First-principles data

Task: estimate the DFT-PBE result for dolomite-type SrB₂SnO₆ (+2% (0001) biaxial strain).
Answer: static dielectric constant κ 10

Task: estimate the DFT-PBEsol result for pretulite (scandium orthophosphate) ([110] axis strained by +1.5%, remaining dimensions unchanged).
Answer: static dielectric constant κ 12

Q: What does DFT-r2SCAN give for Mg₆Se₅Te in P3m1?
A: The static dielectric constant κ is 7.

Task: estimate the DFT-PBEsol result for GeSnS4 in I-4.
Answer: static dielectric constant κ 10